Compound; Symmetry; System; Theory; Result
ReNi7; Fm-3m; -; AM05; "density of states N(E) averaged over approximately EF ± 0.2 eV 1.633 states/eV per atom; spin polarisation near the Fermi level -16.31 %; maximum local spin moment 0.391 μ_B"
NbPd; P2/m; -; BEEF-vdW; density of states N(E) averaged over approximately EF ± 0.2 eV 0.759 states/eV per atom
CaYB2S6; R-3; under an applied pressure of 0.5 GPa; r2SCAN meta-GGA; density of states N(E) averaged over approximately EF ± 0.2 eV 0.701 states/eV per atom
Ta4Mo2C3; P3m1; on the lattice of Ta4Cr2C3; HISS+SOC; density of states N(E) averaged over approximately EF ± 0.2 eV 0.215 states/eV per atom
BaCd2; Cmmm; in the unit cell of BaAg2; DFT (PBEsol); "density of states N(E) averaged over approximately EF ± 0.2 eV 0.855 states/eV per atom; mean Fermi velocity ⟨vF⟩ 4.473 10⁵ m/s"
Ti5Fe; C2/m; -; DFT (PBEsol); density of states N(E) averaged over approximately EF ± 0.2 eV 1.338 states/eV per atom
CoWAs2; P63/mmc; -; r2SCAN meta-GGA; density of states N(E) averaged over approximately EF ± 0.2 eV 0.500 states/eV per atom
In3Ag2Co2Sb3; P3m1; -3.6% [1-100] uniaxial strain; rev-vdW-DF2; "density of states N(E) averaged over approximately EF ± 0.2 eV 0.599 states/eV per atom; uniaxial stress (tension positive) -2.037 GPa"
Mo3CAs; Cmcm; +1.5% biaxial strain parallel to (001), zero out-of-plane strain; DFT (PBEsol); "density of states N(E) averaged over approximately EF ± 0.2 eV 0.757 states/eV per atom; strain-induced change in total energy 9.296 meV atom⁻¹; direction-averaged in-plane stress σip (positive for tension) 6.959 GPa"
TiMo4Al; C2/m; -; DFT-LDA; density of states N(E) averaged over approximately EF ± 0.2 eV 0.822 states/eV per atom
Zr5S4; I4/m; -; DFT (PBEsol); density of states N(E) averaged over approximately EF ± 0.2 eV 0.721 states/eV per atom
Co2Au3In2Bi; Pmm2; under an applied pressure of 12 GPa; DFT (PBEsol); "density of states N(E) averaged over approximately EF ± 0.2 eV 0.694 states/eV per atom; spin polarisation near the Fermi level -39.13 %; maximum local spin moment 0.790 μ_B"
Rb3O4F; I4/mmm; -; TPSS; density of states N(E) averaged over approximately EF ± 0.2 eV 1.446 states/eV per atom
Pd7In; I4/mmm; -1.5% uniaxial strain along [001]; MS-B86bl; density of states N(E) averaged over approximately EF ± 0.2 eV 1.252 states/eV per atom
Sc6CN2; C2/m; -; r2SCAN meta-GGA; "density of states N(E) averaged over approximately EF ± 0.2 eV 0.578 states/eV per atom; polycrystalline shear modulus in the Voigt-Reuss-Hill approximation 60.76 GPa; E_VRH 151.7 GPa; VRH Poisson's ratio 0.249; isotropic aggregate VP 7.235 km/s; polycrystalline transverse sound velocity 4.184 km/s"
Bi3S4; R-3m; -0.8% isotropic strain within the (0001) plane; HSE06+D3(BJ); "density of states N(E) averaged over approximately EF ± 0.2 eV 0.299 states/eV per atom; strain-induced change in total energy 1.007 meV atom⁻¹; direction-averaged in-plane stress σip (positive for tension) -0.859 GPa"